Formula, Space group, System, Functional, Remark, Result
Al2PSb, "P-4m2, #115", "Si substitutional on Al (SiAl), on 1 of 16 sublattice sites", LDA, doubtful: it includes the strain energy of another functional's geometry, energy of substitution 1.49 eV
AsBiLuY, "R3m, #160", "(11-20) face, 4.2 Å slab", PBE, -, IP 4.35 eV
rock-salt ClCs, -, "(001) face, 10.6 Å slab", PBE, -, γ_surf 0.09 J/m2
Pb5Se3Te2, C2/m, "(100) surface, 12.7 Å film", vdW-DF, -, electron affinity χ 3.77 eV
Hg3S2Te, "C2, #5", "As substitutional on S (AsS), on 1 of 8 sublattice sites", PET-OMAD-S+D3(BJ) (machine-learned potential), -, energy of substitution 1.14 eV
intermetallic MoAl5, "P6_322, #182", "neutral Mo vacancy (VMo), 48-atom supercell, Mo-rich conditions", PBEsol, doubtful, formation energy 3.10 eV
Li9Bi2Sb, Immm, -, r2SCAN+SOC, -, enthalpy of mixing ΔH_mix from the Fm-3m end members Li3Bi and Li3Sb 1.329 meV atom⁻¹
AgCuClBr, P3m1, -, PBEsol, -, elastic constant C13 41.04 GPa; elastic constant C33 73.73 GPa; elastic constant C44 5.55 GPa
CHfSiTi, "Pmc2_1, #26", "(010) face, 14.4 Å slab", r2SCAN, -, calculated E_gap 0.00 eV
intermetallic Li2RhPtGa4, "R-3m, #166", "In substitutional on Ga (InGa) (14-fold site), +2% biaxial strain in the (0001) plane (cubic {111}), 1 in 16 substituted", PET-MAD-S 1.6 (machine-learned potential), -, energy of substitution 0.09 eV
SiTe3Zn, "R3m, #160", "2D slab, 2-layer slab", WC, -, density of states within about 0.2 eV of the Fermi energy 0.418 states/eV per atom
BiSbSe3, "Cc, #9", "(010) face, 14.9 Å slab", PET-OMat-S+D3(BJ) (machine-learned potential), -, γ_surf 0.35 J/m2